Task: estimate the perturbation theory (r²SCAN) result for cadmium germanium phosphide chalcopyrite.
Answer: ε_∞ (AMSET input) 10.7

Task: estimate the r2SCAN result for an Al3Hf3Ti2(11-22) slab (P6_3/mcm).
Answer: E_vac − E_F 3.89 eV